When InGa4As5 (space group R3m, No. 160) is calculated with r2SCAN meta-GGA, the cell volume per atom is 24 Å³ per atom.
We ran r2SCAN meta-GGA on CdHgZnS3 (space group Cm) and found that its cell volume per atom is 23 Å³ per atom.